Simulation summary

At the ωB97M-V/SMD//B3LYP-D4 with no outer waters level, aqueous [GeCl(OH)2]⁻ (trigonal pyramidal, singlet) shows a Wiberg bond order of the Ge–Cl bond of 0.59, a smallest Wiberg bond order among the Ge–OH bonds of 0.71 and a largest Wiberg index between germanium and any coordinated OH⁻ of 0.74.